Calculated properties

Cu2InGaS4 (I-4), neutral Cu vacancy (site 1 of 2), supercell size: 32 atoms, reference: pure elements by DFT (PBE) → formation energy 0.73 eV
Al2PSb (R3m), (11-20)-oriented surface, 12.4 Å slab by DFT (r2SCAN) → ionization energy 5.10 eV
hcp Cu (P63/mmc), (0001) surface, 12.3 Å film by DFT (r2SCAN) (remark: doubtful: it includes the strain energy of another functional's geometry) → surface energy 1.51 J/m2; vs experimental value: Cu (Fm-3m): mean surface energy 1.67 J/m²
BaNi2As2 (C2/m), (010) surface, 8.4 Å film by DFT (PBE) → density of states within about 0.2 eV of the Fermi level 0.721 states/eV per atom